Relaxed structures from a DFT study of a Si vacancy near the interface of Si2N2O on Si(001)

They can include metastable forms and reference structures, such as a clean host or a free molecule. Learned potentials proposed many of the starting structures, and made any amorphous part.

A periodic cell (H8N50O25Si160, charge -3, net moment 1 μB), relaxed in r2SCAN:
243
Lattice="11.5491 0 0 0 11.5491 0 -0.0578 0.2343 28.0609" pbc="T T T"
O 7.342 7.474 0.091
N 11.32 0.24 0.158
N 3.49 3.334 0.327
Si 9.483 3.921 0.723
Si 6.54 11.495 0.681
Si 1.376 0.337 0.893
Si 5.084 3.692 0.93
Si 5.88 7.631 0.867
Si 1.357 7.77 0.904
Si 9.693 0.111 0.987
Si 10.479 7.814 0.996
Si 2.075 4.027 1.131
Si 1.893 9.816 2.033
Si 5.806 1.813 2.107
Si 9.627 5.878 2.077
Si 5.95 9.654 2.089
Si 9.526 2.079 2.247
Si 5.59 5.708 2.181
Si 9.749 9.687 2.25
Si 1.672 2.096 2.407
Si 1.919 5.987 2.359
Si 7.644 5.837 3.437
Si 3.896 9.773 3.371
Si 3.806 1.946 3.489
Si 7.622 2.01 3.586
Si 11.474 5.801 3.6
Si 7.778 9.64 3.564
Si 0.088 9.762 3.617
Si 11.361 2.058 3.737
Si 3.828 5.945 3.688
Si 3.828 0.064 4.886
Si 7.694 0.054 4.912
Si 3.833 3.905 4.887
Si 7.669 3.964 4.9
Si 7.684 7.728 4.917
Si 11.536 7.786 4.933
Si 3.869 7.919 4.918
Si 11.512 0.095 5.016
Si 11.477 3.967 5.05
Si 1.928 0.096 6.304
Si 5.756 0.09 6.265
Si 9.577 0.072 6.34
Si 1.925 3.926 6.288
Si 5.748 3.971 6.27
Si 9.542 3.965 6.344
Si 1.93 7.814 6.283
Si 5.773 7.838 6.304
Si 9.604 7.782 6.308
Si 5.763 2.035 7.625
Si 1.94 5.863 7.629
Si 5.748 5.89 7.647
Si 1.922 2.022 7.663
Si 9.585 2.022 7.674
Si 9.594 5.875 7.698
Si 1.904 9.727 7.668
Si 9.582 9.706 7.695
Si 5.765 9.754 7.675
Si -0.017 2.029 9.012
Si 7.665 2.035 9.033
Si 3.848 2.052 9.012
Si 0.012 5.848 9.005
Si 3.833 5.871 9.025
Si 7.661 5.887 9.045
Si -0.014 9.728 9.04
Si 3.835 9.753 9.036
Si 7.665 9.759 9.069
Si -0.008 0.127 10.393
Si 7.691 0.147 10.441
Si 3.828 0.155 10.396
Si 0.002 3.939 10.405
Si 7.675 3.949 10.415
Si 3.826 3.952 10.414
Si 0.008 7.768 10.358
Si 3.816 7.805 10.365
Si 7.677 7.818 10.397
Si 1.911 7.85 11.747
Si 5.732 7.76 11.718
Si 9.641 7.837 11.711
Si 9.641 0.148 11.784
Si 1.913 0.203 11.771
Si 5.74 0.154 11.78
Si 1.912 3.942 11.809
Si 5.745 3.904 11.79
Si 9.617 3.931 11.768
Si 5.719 9.705 13.006
Si 5.75 5.838 13.114
Si 1.91 5.921 13.109
Si 9.599 5.912 13.053
Si 9.784 9.748 13.095
Si 1.808 9.815 13.071
Si 9.755 2.049 13.203
Si 5.741 2.031 13.265
Si 1.84 2.07 13.266
Si 7.722 9.571 14.195
Si 3.77 9.727 14.329
Si 11.498 6.106 14.408
Si 7.789 1.954 14.504
Si 3.845 5.82 14.501
Si 7.69 5.795 14.453
Si 0.066 10.235 14.646
Si 3.775 1.998 14.677
Si 0.006 1.962 14.783
Si -0.029 8.139 15.631
Si 7.708 11.386 15.592
Si 0.012 4.217 15.734
Si 3.756 7.823 15.709
Si 7.601 7.763 15.716
Si 7.836 3.898 15.882
Si 3.769 11.462 15.905
Si 3.793 4.004 16.067
Si 5.852 10.702 16.843
Si 9.556 8.205 16.912
Si 5.64 8.182 17.033
Si 1.812 7.859 17.059
Si 1.687 11.048 17.148
Si 5.894 3.67 17.186
Si 9.399 10.991 17.198
Si 9.782 4.407 17.26
Si 1.751 4.641 17.274
O 9.342 0.918 18.002
N 1.671 6.292 18.016
N 1.894 9.417 17.98
N 9.01 9.511 18.109
N 6.082 2.177 18.226
H 10.084 3.313 18.213
Si 9.756 6.54 18.443
O 5.321 7.262 18.417
N 1.861 0.629 18.549
O 1.447 3.505 18.456
N 6.298 4.676 18.614
Si 6.137 0.473 18.683
N 8.246 7.063 19.128
Si 1.68 2.18 19.345
Si 8.848 1.414 19.449
Si 5.496 5.967 19.398
Si 6.629 3.236 19.469
Si 8.248 8.759 19.503
Si 3.266 0.319 19.628
N 11.003 7.02 19.643
N 4.828 11.203 19.58
Si 1.101 6.539 19.655
Si 1.629 9.438 19.663
N 7.48 0.451 19.849
N 3.331 2.033 19.894
N 8.23 2.979 19.937
N 4.096 5.123 19.975
H 7.956 6.556 19.958
O 6.781 9.338 19.965
O 0.05 9.635 20.032
N 2.081 7.896 20.337
O 10.094 1.139 20.455
Si 4.088 3.385 20.602
N 2.495 10.621 20.581
Si 10.823 8.372 20.712
Si 5.471 10.003 20.726
O 5.68 3.079 20.802
N 1.328 5.298 20.768
O 6.232 6.463 20.832
N 0.783 2.473 20.906
N 9.198 8.73 20.965
Si 2.989 5.449 21.222
N 4.694 8.585 21.436
Si 7.473 0.314 21.561
Si 10.829 2.055 21.572
Si 8.411 3.237 21.645
Si 1.327 3.88 21.749
O 10.018 3.479 21.775
N 3.045 3.845 21.843
Si 3.043 8.109 21.793
N 6.002 11.123 21.97
H 7.662 4.409 22.081
Si 5.878 7.449 22.097
O -0.038 8.186 22.183
Si 2.399 10.766 22.251
N 8.688 10.956 22.328
N 8.012 1.751 22.469
N 3.037 6.558 22.505
Si 8.658 9.272 22.484
O 3.59 11.7 22.735
N 7.138 8.463 22.762
O 1.054 11.411 22.827
N 2.556 9.245 22.968
Si 5.116 0.308 23.204
N 10.731 1.411 23.2
Si 9.113 0.703 23.388
N 5.149 2.02 23.367
H 6.024 2.525 23.37
N 0.789 4.246 23.414
N 5.361 6.379 23.462
H 6.75 8.802 23.643
Si 11.083 8.068 23.738
Si 0.79 1.072 23.873
N 2.18 2.108 23.944
O 7.931 6.041 23.854
N 10.517 6.49 23.924
N 9.716 9.116 23.918
Si 3.756 5.96 23.978
Si 3.855 2.592 24.281
N 3.475 4.3 24.422
Si 11.306 5.092 24.405
Si 1.868 3.662 24.65
Si 6.51 5.964 24.603
Si 2.179 9.352 24.625
Si 9.196 5.933 24.811
N 0.863 8.21 24.841
N 5.401 11.35 24.806
H 1.769 10.687 24.941
N 8.508 11.565 24.894
N 9.861 4.346 25.004
H 5.215 10.404 25.115
O 6.523 4.469 25.226
Si 9.194 10.036 25.277
O 0.548 0.704 25.437
N 3.196 6.773 25.399
O 3.449 9.285 25.712
O 6.428 7.116 25.76
N 0.657 5.528 25.857
Si 1.5 6.978 25.869
N 4.11 2.064 25.951
Si 5.409 0.97 26.061
N 6.852 1.956 26.124
O 8.063 9.194 26.106
O 8.906 6.685 26.225
N 9.783 1.741 26.306
N 1.61 3.232 26.318
O 10.401 10.491 26.276
Si 8.247 0.983 26.359
Si 9.748 3.434 26.44
Si 10.966 0.481 26.539
Si 6.861 3.62 26.596
Si 7.691 7.705 26.599
Si 3.543 7.938 26.639
Si 2.926 2.431 27.13
Si 0.785 4.417 27.25
N 8.357 3.886 27.351
N 1.983 7.671 27.38
O 5.449 11.664 27.453
O 5.767 4.222 27.579
H 10.004 8.197 27.647
N 10.773 3.989 27.684
O 4.713 8.023 27.714
O 2.391 1.012 27.772
N 8.138 0.296 27.99

A periodic cell (H8N50O25Si160, charge -2), relaxed in r2SCAN:
243
Lattice="11.5491 0 0 0 11.5491 0 -0.0578 0.2343 28.0609" pbc="T T T"
O 7.353 7.481 0.105
N 11.328 0.228 0.16
N 3.503 3.334 0.36
Si 9.492 3.906 0.722
Si 6.536 11.485 0.657
Si 1.38 0.338 0.884
Si 5.102 3.7 0.919
Si 5.887 7.636 0.858
Si 1.375 7.776 0.907
Si 9.702 0.098 0.973
Si 10.486 7.806 0.991
Si 2.078 4.024 1.14
Si 1.903 9.815 2.038
Si 5.817 1.808 2.099
Si 9.63 5.868 2.078
Si 5.964 9.648 2.091
Si 5.588 5.713 2.181
Si 9.763 9.676 2.245
Si 9.53 2.057 2.25
Si 1.676 2.087 2.409
Si 1.932 5.983 2.364
Si 7.65 5.814 3.442
Si 3.904 9.758 3.377
Si 3.813 1.915 3.484
Si 7.628 1.983 3.587
Si 11.483 5.774 3.597
Si 7.79 9.617 3.562
Si 0.099 9.749 3.613
Si 11.366 2.04 3.742
Si 3.834 5.927 3.692
Si 3.838 0.043 4.886
Si 3.843 3.879 4.871
Si 7.679 3.934 4.892
Si 7.691 7.704 4.908
Si -0.004 7.766 4.914
Si 3.878 7.896 4.916
Si 7.706 11.576 4.909
Si 11.521 0.073 5.013
Si 11.486 3.945 5.049
Si 1.936 0.068 6.298
Si 5.768 0.054 6.258
Si 1.939 3.892 6.275
Si 5.756 3.933 6.252
Si 9.55 3.933 6.335
Si 9.615 7.75 6.292
Si 1.936 7.784 6.274
Si 5.781 7.8 6.301
Si 9.588 11.59 6.333
Si 5.777 2.002 7.611
Si 1.955 5.826 7.617
Si 5.753 5.839 7.64
Si 1.935 1.993 7.656
Si 9.594 1.989 7.663
Si 9.6 5.841 7.684
Si 1.911 9.695 7.662
Si 5.777 9.719 7.67
Si 9.589 9.672 7.687
Si -0.009 1.994 8.998
Si 3.864 2.017 8.997
Si 7.674 1.993 9.016
Si 0.02 5.799 8.981
Si 3.843 5.816 9.019
Si 7.672 5.834 9.031
Si -0.008 9.686 9.027
Si 3.844 9.709 9.027
Si 7.674 9.713 9.063
Si 0.016 7.716 10.329
Si 3.844 7.751 10.344
Si -0.002 0.089 10.371
Si 3.853 0.12 10.373
Si 7.683 0.107 10.421
Si 0.007 3.897 10.395
Si 3.84 3.9 10.418
Si 7.69 3.893 10.402
Si 7.666 7.761 10.376
Si 1.929 0.155 11.731
Si 1.929 7.749 11.699
Si 5.741 7.724 11.725
Si 9.636 7.734 11.664
Si 9.638 11.642 11.75
Si 5.747 0.117 11.783
Si 1.909 3.896 11.806
Si 5.771 3.87 11.781
Si 9.628 3.879 11.768
Si 1.917 9.727 12.957
Si 5.71 9.674 13.015
Si 9.682 9.659 13.002
Si 5.767 5.795 13.11
Si 9.587 5.845 13.06
Si 1.933 5.858 13.117
Si 9.694 1.968 13.2
Si 1.907 2.005 13.252
Si 5.749 2.004 13.253
Si 7.698 9.555 14.227
Si 11.498 5.977 14.39
Si 3.77 9.693 14.357
Si 0.068 9.86 14.36
Si 7.763 1.935 14.538
Si 3.874 5.771 14.499
Si 7.689 5.788 14.477
Si 0.012 1.997 14.724
Si 3.809 1.976 14.688
Si 7.723 11.375 15.627
Si 3.762 7.763 15.698
Si 0.023 7.971 15.673
Si 0.01 4.16 15.839
Si 7.603 7.764 15.756
Si 7.821 3.896 15.906
Si 3.663 11.462 15.883
Si 3.79 3.973 16.087
Si 0.199 11.51 16.069
Si 9.586 8.23 16.898
Si 5.786 10.724 16.871
Si 5.619 8.193 17.049
Si 1.878 7.782 17.121
Si 5.884 3.675 17.219
Si 9.515 11.124 17.209
Si 9.741 4.425 17.308
Si 1.77 4.589 17.366
O 9.322 1.011 18.024
N 1.673 6.215 18.036
N 1.988 9.196 17.973
N 9.127 9.599 18.052
N 6.085 2.21 18.254
H 10.056 3.354 18.274
O 5.315 7.282 18.425
Si 9.774 6.59 18.46
N 1.757 0.713 18.649
O 1.43 3.543 18.57
N 6.289 4.708 18.613
Si 6.112 0.508 18.715
N 8.256 7.168 19.071
Si 1.693 2.189 19.442
Si 5.476 5.99 19.416
Si 8.839 1.47 19.492
Si 6.625 3.281 19.502
Si 8.291 8.863 19.467
Si 3.172 0.338 19.566
Si 1.676 9.41 19.572
N 4.797 11.234 19.554
Si 1.115 6.537 19.685
N 11.009 7.017 19.653
N 7.476 0.491 19.861
H 7.895 6.683 19.887
O 6.798 9.4 19.914
N 3.37 2.063 19.963
N 8.226 3.031 19.97
N 4.089 5.158 20.001
O 0.094 9.636 19.993
N 2.071 7.869 20.384
O 10.088 1.192 20.485
Si 4.094 3.407 20.65
N 2.543 10.563 20.559
Si 10.862 8.408 20.694
Si 5.444 10.028 20.685
O 5.704 3.155 20.848
N 1.321 5.318 20.823
O 6.267 6.48 20.822
N 9.232 8.798 20.929
N 0.79 2.511 21.005
Si 2.985 5.49 21.251
N 4.708 8.589 21.42
Si 7.458 0.331 21.574
Si 10.828 2.097 21.614
Si 8.396 3.267 21.688
O 10 3.509 21.836
Si 1.344 3.913 21.804
Si 3.045 8.128 21.795
N 3.065 3.895 21.896
N 5.987 11.13 21.954
H 7.645 4.43 22.14
Si 5.892 7.465 22.086
O 11.502 8.203 22.186
Si 2.397 10.77 22.208
N 8.675 10.976 22.339
N 7.998 1.766 22.49
N 3.047 6.587 22.543
Si 8.675 9.291 22.462
N 7.159 8.477 22.737
O 3.569 11.712 22.742
O 1.056 11.423 22.81
N 2.567 9.267 22.971
Si 5.097 0.308 23.189
N 10.725 1.422 23.231
H 6.032 2.523 23.331
Si 9.109 0.718 23.395
N 5.158 2.018 23.379
N 0.81 4.278 23.474
N 5.377 6.391 23.465
H 6.746 8.874 23.582
Si 11.094 8.085 23.74
Si 0.8 1.074 23.865
O 7.949 6.072 23.872
N 9.721 9.131 23.913
N 2.191 2.117 23.968
Si 3.769 5.972 23.99
N 10.532 6.508 23.958
Si 3.869 2.604 24.279
N 3.499 4.31 24.461
Si 11.321 5.117 24.452
Si 6.522 5.976 24.604
Si 2.191 9.377 24.616
Si 1.893 3.665 24.669
Si 9.208 5.949 24.831
N 0.875 8.232 24.848
N 5.398 11.348 24.795
N 8.509 11.568 24.907
N 9.871 4.361 25.035
H 1.782 10.707 24.952
H 5.189 10.408 25.106
O 6.556 4.475 25.228
Si 9.195 10.037 25.272
O 0.558 0.715 25.442
N 3.202 6.775 25.426
O 3.461 9.299 25.715
O 6.426 7.109 25.784
N 0.636 5.572 25.924
Si 1.504 7.004 25.881
Si 5.41 0.968 26.044
N 4.122 2.072 25.962
N 6.856 1.954 26.144
O 8.072 9.195 26.118
N 9.785 1.739 26.333
N 1.627 3.256 26.344
O 8.909 6.686 26.254
O 10.4 10.491 26.284
Si 8.25 0.98 26.359
Si 10.972 0.476 26.529
Si 9.759 3.433 26.451
Si 6.872 3.622 26.593
Si 7.693 7.707 26.602
Si 3.552 7.956 26.636
Si 2.941 2.44 27.134
Si 0.789 4.433 27.265
N 8.364 3.878 27.373
N 1.993 7.703 27.394
O 5.447 11.651 27.442
O 5.782 4.238 27.579
H 10.028 8.182 27.64
N 10.786 3.969 27.71
O 4.712 8.041 27.73
O 2.406 1.02 27.786
N 8.138 0.286 28.002

A periodic cell (H8N50O25Si160, charge -2), relaxed in r2SCAN:
243
Lattice="11.5491 0 0 0 11.5491 0 -0.0578 0.2343 28.0609" pbc="T T T"
O 7.36 7.452 0.109
N 11.332 0.226 0.165
N 3.512 3.359 0.353
Si 9.511 3.901 0.716
Si 6.534 11.494 0.673
Si 5.885 7.639 0.841
Si 1.385 0.36 0.886
Si 5.11 3.71 0.927
Si 1.399 7.795 0.875
Si 9.708 0.1 0.987
Si 10.501 7.814 0.984
Si 2.082 4.041 1.135
Si 1.907 9.83 2.035
Si 5.814 1.82 2.114
Si 9.636 5.874 2.072
Si 5.963 9.649 2.092
Si 5.581 5.728 2.183
Si 9.532 2.064 2.26
Si 9.768 9.676 2.254
Si 1.674 2.107 2.413
Si 1.931 6.005 2.352
Si 7.649 5.829 3.442
Si 3.902 9.77 3.382
Si 3.806 1.93 3.494
Si 7.627 1.998 3.6
Si 11.483 5.796 3.599
Si 7.788 9.624 3.57
Si 0.101 9.761 3.622
Si 3.826 5.944 3.693
Si 11.366 2.059 3.754
Si 3.83 0.057 4.895
Si 3.83 3.897 4.878
Si 7.67 3.953 4.904
Si 7.683 7.714 4.923
Si 11.536 7.78 4.932
Si 3.865 7.91 4.923
Si 7.697 11.588 4.92
Si 11.514 0.089 5.024
Si 11.477 3.969 5.061
Si 1.928 0.084 6.311
Si 5.756 0.074 6.272
Si 1.929 3.913 6.29
Si 5.739 3.953 6.262
Si 1.927 7.798 6.291
Si 5.764 7.817 6.312
Si 9.601 7.762 6.318
Si 9.577 0.058 6.35
Si 9.539 3.957 6.355
Si 5.758 2.026 7.628
Si 1.939 5.843 7.64
Si 1.923 2.011 7.67
Si 9.578 2.01 7.686
Si 5.721 5.858 7.654
Si 9.575 5.857 7.725
Si 1.898 9.712 7.677
Si 5.757 9.737 7.684
Si 9.572 9.69 7.71
Si -0.019 2.011 9.018
Si 3.845 2.038 9.022
Si 7.651 2.024 9.04
Si 0.009 5.814 9.013
Si -0.02 9.704 9.046
Si 3.819 5.835 9.056
Si 7.621 5.855 9.058
Si 3.826 9.731 9.05
Si 7.648 9.738 9.084
Si -0.017 0.106 10.393
Si 3.828 0.142 10.402
Si 7.65 0.137 10.441
Si -0.004 3.907 10.426
Si 7.639 3.919 10.445
Si 0.003 7.738 10.354
Si 3.816 7.778 10.378
Si 7.623 7.785 10.401
Si 3.808 3.914 10.459
Si 1.909 7.785 11.748
Si 9.605 7.753 11.66
Si 5.715 0.148 11.819
Si 9.61 0.125 11.751
Si 1.909 0.175 11.77
Si 9.6 3.919 11.772
Si 5.701 7.764 11.776
Si 1.888 3.889 11.867
Si 5.716 3.86 11.851
Si 9.647 9.674 12.973
Si 1.863 9.766 13.025
Si 5.749 5.817 13.141
Si 1.915 5.879 13.149
Si 9.603 5.883 13.079
Si 5.67 9.726 13.079
Si 9.649 2.016 13.182
Si 1.85 1.99 13.336
Si 5.656 1.983 13.362
Si 7.689 9.577 14.233
Si 3.721 9.725 14.439
Si -0.029 9.985 14.363
Si 7.733 1.929 14.537
Si 3.856 5.757 14.531
Si 7.699 5.788 14.473
Si 11.504 6.045 14.452
Si 11.457 2.018 14.739
Si 3.693 1.88 14.877
Si 7.754 11.384 15.648
Si 3.861 7.779 15.703
Si 7.668 7.76 15.735
Si 0.057 8.102 15.684
Si 7.846 3.89 15.889
Si 0.022 4.197 15.867
Si 3.791 3.971 16.13
Si 0.127 11.586 16.088
Si 3.725 11.274 16.232
Si 9.63 8.254 16.919
Si 5.93 10.657 16.906
Si 1.978 7.959 17.064
Si 5.724 8.16 17.058
Si 5.927 3.616 17.192
Si 9.516 11.17 17.181
Si 9.743 4.42 17.32
Si 1.806 4.705 17.379
N 2.962 10.775 17.773
N 1.723 6.397 18.012
N 2.124 9.526 17.993
O 9.316 1.029 18.059
N 9.148 9.611 18.053
N 6.153 2.121 18.197
H 10.031 3.366 18.316
Si 9.773 6.574 18.441
O 5.354 7.218 18.397
O 1.499 3.734 18.639
N 6.315 4.63 18.605
Si 6.212 0.438 18.745
N 8.262 7.164 19.056
Si 1.275 2.144 19.242
Si 3.335 11.686 19.327
Si 5.473 5.905 19.367
Si 8.853 1.463 19.533
N 3.113 1.87 19.538
Si 6.579 3.188 19.487
Si 8.324 8.857 19.451
Si 1.62 9.468 19.628
Si 1.132 6.566 19.667
N 11.011 6.987 19.651
N 4.937 11.244 19.696
N 4.05 5.069 19.845
N 7.535 0.439 19.91
H 7.876 6.674 19.856
O 6.841 9.355 19.943
O 0.033 9.592 19.915
N 8.16 2.993 20.038
N 2.08 7.94 20.316
Si 3.9 3.207 20.351
N 2.398 10.741 20.436
O 10.053 1.209 20.578
O 5.488 2.923 20.676
Si 10.84 8.36 20.688
N 1.353 5.378 20.824
O 6.213 6.403 20.803
Si 5.551 10.006 20.757
N 9.234 8.77 20.933
N 0.68 2.576 21.016
Si 3.048 5.38 21.173
N 4.742 8.577 21.404
Si 7.514 0.292 21.62
Si 10.769 2.156 21.688
Si 8.308 3.231 21.747
N 3.028 3.742 21.715
Si 3.085 8.102 21.736
Si 1.308 3.934 21.753
O 9.892 3.542 21.935
Si 5.909 7.419 22.064
Si 2.4 10.84 22.128
N 6.08 11.055 22.051
H 7.441 4.325 22.177
O -0.03 8.205 22.163
N 3.134 6.536 22.438
N 8.749 10.949 22.365
Si 8.696 9.265 22.473
N 7.988 1.722 22.556
O 3.629 11.722 22.614
N 7.188 8.421 22.723
N 2.566 9.294 22.846
O 1.073 11.454 22.787
Si 5.126 0.29 23.194
N 10.724 1.438 23.289
Si 9.127 0.693 23.442
N 5.195 1.994 23.385
H 6.074 2.489 23.374
N 0.854 4.316 23.458
N 5.41 6.382 23.463
H 6.791 8.75 23.604
Si 11.112 8.07 23.722
Si 0.808 1.077 23.875
Si 3.8 5.955 23.943
O 7.971 6.025 23.87
N 10.549 6.497 23.942
N 9.734 9.097 23.928
N 2.216 2.096 23.963
Si 3.899 2.588 24.261
N 3.528 4.29 24.356
Si 11.352 5.12 24.455
Si 2.233 9.373 24.518
Si 1.927 3.657 24.622
Si 6.545 5.949 24.605
Si 9.233 5.928 24.827
N 0.927 8.228 24.781
N 5.345 11.346 24.815
H 1.854 10.708 24.877
N 8.506 11.531 24.934
N 9.91 4.347 25.035
H 5.171 10.401 25.127
O 6.555 4.452 25.231
Si 9.211 10.007 25.288
N 3.215 6.74 25.388
O 0.588 0.687 25.451
O 3.513 9.255 25.598
O 6.453 7.087 25.779
N 0.616 5.616 25.941
Si 1.524 7.015 25.856
N 4.14 2.101 25.961
Si 5.409 0.973 26.055
N 6.867 1.939 26.149
O 8.091 9.168 26.136
N 9.797 1.717 26.325
N 1.658 3.305 26.308
O 8.931 6.663 26.251
O 10.425 10.469 26.286
Si 8.258 0.961 26.376
Si 9.783 3.413 26.447
Si 10.988 0.459 26.533
Si 6.888 3.607 26.598
Si 7.714 7.678 26.611
Si 3.585 7.948 26.579
Si 2.952 2.473 27.124
Si 0.799 4.454 27.253
N 8.387 3.865 27.363
N 2.027 7.737 27.353
O 5.444 11.662 27.456
O 5.811 4.231 27.594
H 10.021 8.194 27.64
N 10.81 3.945 27.708
O 4.741 8.057 27.678
O 2.397 1.06 27.777
N 8.141 0.285 28.019

A periodic cell (H8N50O25Si160, charge -1, net moment 1 μB), relaxed in r2SCAN:
243
Lattice="11.5491 0 0 0 11.5491 0 -0.0578 0.2343 28.0609" pbc="T T T"
O 7.34 7.462 0.093
N 11.321 0.245 0.164
N 3.496 3.347 0.34
Si 9.488 3.922 0.71
Si 6.529 11.499 0.669
Si 1.378 0.35 0.892
Si 5.093 3.711 0.918
Si 5.876 7.637 0.854
Si 1.363 7.78 0.896
Si 9.695 0.118 0.984
Si 10.475 7.824 0.99
Si 2.07 4.04 1.122
Si 1.9 9.827 2.03
Si 5.814 1.833 2.111
Si 9.623 5.885 2.077
Si 5.96 9.658 2.088
Si 5.579 5.726 2.187
Si 9.76 9.697 2.25
Si 9.526 2.086 2.254
Si 1.675 2.111 2.41
Si 1.925 5.997 2.358
Si 7.645 5.845 3.448
Si 3.901 9.79 3.375
Si 3.811 1.959 3.5
Si 7.625 2.027 3.599
Si 11.478 5.806 3.599
Si 7.787 9.651 3.564
Si 0.098 9.78 3.613
Si 11.366 2.08 3.746
Si 3.827 5.96 3.696
Si 3.839 0.08 4.89
Si 7.706 0.067 4.913
Si 3.847 3.926 4.898
Si 7.677 3.978 4.914
Si 7.693 7.743 4.912
Si -0.005 7.802 4.918
Si 3.874 7.935 4.916
Si 11.523 0.111 5.013
Si 11.487 3.985 5.059
Si 1.936 0.115 6.302
Si 5.77 0.107 6.266
Si 9.59 0.088 6.338
Si 1.937 3.945 6.294
Si 5.761 3.998 6.29
Si 1.935 7.834 6.278
Si 9.617 7.797 6.301
Si 5.783 7.859 6.299
Si 9.555 3.985 6.354
Si 5.783 2.051 7.633
Si 1.955 5.888 7.633
Si 1.938 2.04 7.665
Si 9.601 2.038 7.676
Si 5.765 5.93 7.669
Si 9.609 5.899 7.704
Si 1.913 9.746 7.668
Si 9.598 9.723 7.696
Si 5.783 9.772 7.68
Si -0.001 2.049 9.013
Si 3.864 2.069 9.012
Si 7.687 2.054 9.038
Si 0.027 5.877 9.01
Si 3.843 5.903 9.036
Si 0 9.749 9.042
Si 3.848 9.77 9.033
Si 7.691 5.931 9.066
Si 7.684 9.781 9.074
Si 0.01 0.147 10.393
Si 3.849 0.169 10.392
Si 7.713 0.164 10.445
Si 0.014 3.963 10.399
Si 3.845 3.974 10.405
Si 7.683 3.977 10.406
Si 0.029 7.799 10.371
Si 3.831 7.837 10.381
Si 7.726 7.865 10.435
Si 5.759 7.773 11.719
Si 1.933 0.221 11.766
Si 5.759 0.168 11.778
Si 9.666 0.182 11.792
Si 5.758 3.922 11.785
Si 1.929 3.969 11.793
Si 9.622 3.98 11.751
Si 1.921 7.873 11.773
Si 9.703 7.907 11.777
Si 5.772 9.716 12.995
Si 5.764 5.849 13.113
Si 1.927 5.931 13.114
Si 9.604 5.943 13.058
Si 1.873 9.851 13.099
Si 1.865 2.096 13.239
Si 9.736 2.097 13.175
Si 9.845 9.848 13.198
Si 5.75 2.046 13.257
Si 7.751 9.583 14.219
Si 3.84 9.714 14.327
Si 11.506 6.087 14.399
Si 7.788 1.974 14.503
Si 3.86 5.813 14.501
Si 7.697 5.802 14.457
Si 0.002 1.997 14.702
Si 3.783 2.017 14.666
Si 0.225 10.235 14.789
Si 7.666 11.406 15.593
Si 0.004 4.205 15.748
Si 3.766 7.81 15.708
Si 7.602 7.764 15.723
Si -0.024 8.101 15.667
Si 7.829 3.906 15.888
Si 3.81 11.467 15.869
Si 3.798 4.002 16.073
Si 9.547 8.195 16.928
Si 5.842 10.686 16.871
Si 5.636 8.162 17.045
Si 1.821 7.806 17.061
Si 1.779 10.968 17.109
Si 5.893 3.66 17.194
Si 9.308 10.979 17.227
Si 9.768 4.392 17.27
Si 1.752 4.618 17.276
O 9.325 0.904 18.012
N 1.673 6.262 18.021
N 1.885 9.39 17.96
N 8.985 9.495 18.122
N 6.079 2.162 18.219
H 10.07 3.293 18.215
O 1.415 3.477 18.436
O 5.311 7.239 18.416
N 1.829 0.597 18.466
Si 9.744 6.522 18.452
N 6.291 4.66 18.619
Si 6.122 0.466 18.7
N 8.231 7.042 19.128
Si 1.641 2.147 19.315
Si 5.48 5.945 19.405
Si 8.83 1.401 19.465
Si 6.616 3.217 19.474
Si 8.227 8.734 19.521
Si 3.243 0.291 19.598
N 10.99 6.992 19.645
N 4.808 11.184 19.58
Si 1.089 6.516 19.661
Si 1.598 9.42 19.655
N 3.293 2.002 19.847
N 7.463 0.436 19.856
N 8.217 2.965 19.944
N 4.079 5.094 19.965
H 7.934 6.527 19.951
O 6.761 9.323 19.955
O 0.016 9.605 19.994
N 2.063 7.883 20.325
O 10.077 1.111 20.46
Si 4.059 3.347 20.579
N 2.447 10.621 20.555
Si 10.804 8.35 20.712
Si 5.457 9.985 20.731
O 5.647 3.034 20.787
N 1.318 5.273 20.764
O 6.214 6.445 20.833
N 0.761 2.443 20.885
N 9.18 8.706 20.973
Si 2.979 5.415 21.223
N 4.678 8.567 21.427
Si 7.461 0.297 21.572
Si 10.814 2.03 21.574
Si 8.401 3.223 21.655
Si 1.309 3.849 21.737
O 10.01 3.459 21.774
N 3.027 3.805 21.828
Si 3.03 8.089 21.784
N 5.99 11.105 21.97
H 7.646 4.394 22.087
Si 5.864 7.434 22.099
O -0.046 8.187 22.177
Si 2.381 10.757 22.233
N 8.677 10.94 22.335
N 8.002 1.735 22.473
N 3.028 6.536 22.495
Si 8.644 9.257 22.495
O 3.578 11.693 22.695
N 7.118 8.458 22.76
O 1.041 11.4 22.821
N 2.543 9.235 22.949
Si 5.096 0.298 23.197
N 10.722 1.395 23.205
Si 9.105 0.688 23.394
N 5.141 2.007 23.364
H 6.019 2.507 23.366
N 0.777 4.222 23.405
N 5.351 6.371 23.464
H 6.712 8.822 23.622
Si 11.076 8.06 23.735
Si 0.785 1.056 23.875
N 2.177 2.09 23.948
O 7.925 6.042 23.852
N 10.513 6.48 23.913
N 9.705 9.102 23.925
Si 3.748 5.949 23.976
Si 3.851 2.586 24.278
N 3.465 4.289 24.408
Si 11.298 5.08 24.393
Si 1.862 3.647 24.641
Si 6.505 5.959 24.601
Si 2.175 9.347 24.61
Si 9.192 5.93 24.807
N 0.859 8.208 24.832
N 5.374 11.344 24.802
H 1.779 10.687 24.924
N 8.501 11.554 24.903
N 9.853 4.339 25.002
H 5.189 10.4 25.116
O 6.525 4.46 25.219
Si 9.187 10.025 25.285
O 0.547 0.693 25.442
N 3.188 6.761 25.398
O 3.445 9.275 25.697
N 0.647 5.526 25.848
O 6.421 7.104 25.766
Si 1.491 6.975 25.861
N 4.114 2.074 25.954
Si 5.402 0.969 26.053
N 6.848 1.95 26.129
O 8.057 9.187 26.118
O 8.906 6.681 26.223
N 9.78 1.734 26.314
N 1.617 3.235 26.319
O 10.392 10.485 26.29
Si 8.243 0.978 26.361
Si 9.747 3.428 26.436
Si 10.962 0.473 26.541
Si 6.861 3.618 26.59
Si 7.686 7.694 26.596
Si 3.537 7.933 26.628
Si 2.933 2.441 27.131
Si 0.784 4.421 27.237
N 8.357 3.881 27.356
N 1.975 7.671 27.375
O 5.439 11.662 27.45
O 5.777 4.24 27.576
H 10.008 8.193 27.639
N 10.776 3.984 27.682
O 4.701 8.028 27.714
O 2.402 1.025 27.785
N 8.132 0.301 28.004
